Crystal & Space group & Method & Mean energy of the filled oxygen p states [eV] \\
\hline
CaNbO3 & Pnma & r²SCAN & -6.20 \\
AlRe$_{2}$O$_{6}$ & P2$_{1}$/c, no. 14 & r²SCAN & -5.85 \\